Crystal  Space group  Case  Functional  Remark  Result  expt.
AlIn5N5As  #187  -  rev-vdW-DF2  -  reflectivity at 589 nm 36.75 %; n(589 nm) 3.243; Im(ñ) at 589 nm 1.583; n(193 nm) 1.472; Im(ñ) at 193 nm 1.905  -
Hf3Ta2WN6  #156  -  r²SCAN  doubtful: two programs disagree under PBEsol  reflectivity at 589 nm 40.19 %; Im(ñ) at 589 nm 1.967; Im(ñ) at 193 nm 1.558  -
NbRuMo6  #123  -  rSCAN  -  reflectivity at 589 nm 64.48 %; n(589 nm) 3.967; Im(ñ) at 589 nm 4.472; n(193 nm) 0.929; Im(ñ) at 193 nm 3.281  -
Al2B3N3P2  #119  -  PBEsol  -  reflectivity at 589 nm 20.86 %; n(589 nm) 2.065; Im(ñ) at 589 nm 1.021; n(193 nm) 2.025; Im(ñ) at 193 nm 2.193  -
Pt2Si3  P63/mmc  -  PBEsol  -  reflectivity at 589 nm 48.31 %; n(589 nm) 2.989; Im(ñ) at 589 nm 2.687; Im(ñ) at 193 nm 2.051  -
Zr2AuGa3  #166  -  r²SCAN  -  reflectivity at 589 nm 47.44 %; n(589 nm) 3.214; Im(ñ) at 589 nm 2.589; n(193 nm) 1.358; Im(ñ) at 193 nm 2.545  -
CeReIn5  P4/mmm  -  r²SCAN  -  reflectivity at 589 nm 52.25 %; n(589 nm) 3.096; Im(ñ) at 589 nm 3.026; n(193 nm) 1.152; Im(ñ) at 193 nm 2.559  -
Au2Cu  Fmmm  I4/mmm order  r²SCAN  doubtful: two programs disagree under PBEsol  reflectivity at 589 nm 66.90 %; n(589 nm) 1.133; n(193 nm) 1.374  -
Pt5Au  #65  -  LDA  -  reflectivity at 589 nm 75.39 %; n(589 nm) 1.939; Im(ñ) at 589 nm 4.783; n(193 nm) 1.783; Im(ñ) at 193 nm 1.280  -
In2GaP2As  #71  -  r²SCAN  -  reflectivity at 589 nm 51.00 %; n(589 nm) 4.870; Im(ñ) at 589 nm 2.302; n(193 nm) 1.036; Im(ñ) at 193 nm 1.835  -
MgMn2Rh3  #123  -  r²SCAN  -  reflectivity at 589 nm 57.98 %; Im(ñ) at 589 nm 3.333; n(193 nm) 0.864; Im(ñ) at 193 nm 1.952  -
ThRhAs  #215  -  MS2  -  reflectivity at 589 nm 52.69 %; n(589 nm) 3.289; Im(ñ) at 589 nm 3.068; n(193 nm) 1.268; Im(ñ) at 193 nm 2.300  -
LaCu4In  #65  constrained to the LaPd4In lattice  r²SCAN  -  reflectivity at 589 nm 57.06 %; n(589 nm) 1.763; Im(ñ) at 589 nm 2.965; n(193 nm) 0.961; Im(ñ) at 193 nm 1.774  -
A7 P  -  -3% isotropic strain within the (0001) plane  LDA  -  reflectivity at 589 nm 60.62 %; n(589 nm) 4.621; Im(ñ) at 589 nm 3.917; n(193 nm) 1.044; Im(ñ) at 193 nm 3.189  unstrained P (I-43m): refractive index = 2.1442 (at 589 nm, isotropic form)
UNi4Zn  F-43m  +2.4% biaxial strain in the (001) plane  r2SCAN-L  -  reflectivity at 589 nm 59.39 %; n(589 nm) 3.564; Im(ñ) at 589 nm 3.779; n(193 nm) 1.189; Im(ñ) at 193 nm 2.470  -
Mg2AgO6Br  R3  -  r²SCAN  doubtful: the cell's symmetry or starting geometry may have kept it from a lower structure  reflectivity at 589 nm 28.46 %; Im(ñ) at 589 nm 1.292; n(193 nm) 1.320; Im(ñ) at 193 nm 1.670  -
BaIrPb  #129  under 8 GPa  r²SCAN  -  reflectivity at 589 nm 51.14 %; n(589 nm) 3.150; Im(ñ) at 589 nm 2.927; n(193 nm) 1.854  -
Cd2Cu2PAs  #187  constrained to the Ca2Cu2PAs lattice  PBEsol  -  reflectivity at 589 nm 59.49 %; n(589 nm) 2.796; Im(ñ) at 589 nm 3.633; n(193 nm) 0.916; Im(ñ) at 193 nm 2.111  -
CuAu-ordered CuInS2  -  -0.5% [110] uniaxial strain  PBEsol  -  reflectivity at 589 nm 26.52 %; n(589 nm) 2.851; Im(ñ) at 589 nm 0.831; n(193 nm) 1.809; Im(ñ) at 193 nm 1.784  unstrained CuInS2 (chalcopyrite, I-42d): refractive index = 2.6
CdPbSeTe  #129  under 1 GPa  PBEsol  doubtful  reflectivity at 589 nm 59.68 %; n(589 nm) 5.194; Im(ñ) at 589 nm 3.628  -
Sn2S2SeTe  #11  -  BEEF-vdW  -  reflectivity at 589 nm 34.62 %; n(589 nm) 3.281; Im(ñ) at 589 nm 1.321; n(193 nm) 1.395; Im(ñ) at 193 nm 2.310  -
Au3Ge  #59  -  r²SCAN  -  reflectivity at 589 nm 67.74 %; Im(ñ) at 589 nm 4.540; Im(ñ) at 193 nm 1.819  -
In5C3As  P63mc  -  PBEsol  -  reflectivity at 589 nm 40.82 %; n(589 nm) 3.939; Im(ñ) at 589 nm 1.493; n(193 nm) 1.474; Im(ñ) at 193 nm 2.350  -
VW2  #11  -  PBEsol  doubtful: two programs disagree under PBEsol  reflectivity at 589 nm 57.27 %; n(589 nm) 3.571; Im(ñ) at 589 nm 3.540; Im(ñ) at 193 nm 3.141  -